First-principles data

Within DFT-r2SCAN, Fe(Ga)-Vac(N) in GaN (net spin 5 μB at charge +1 and 4 μB at charge 0) (remark: the carrier changes its orbital on the way; from an extrapolated curve; such barriers missed their lab check, and real ones can be far lower) is found to have a classical capture barrier from the configuration-coordinate curves (electron capture at charge +1) of 0.22 eV.

Within DFT-r2SCAN, S(As)-Hᵢ in AsGa (net spin 0 μB at charge +2 and 1 μB at charge +1, in a metastable form at charge +1) (remark: one charge is never the lowest (negative U); the pair isn't bound at some charges; such barriers missed their lab check, and real ones can be far lower) is found to have a classical capture barrier from the configuration-coordinate curves (hole capture at charge +1) of 0.08 eV.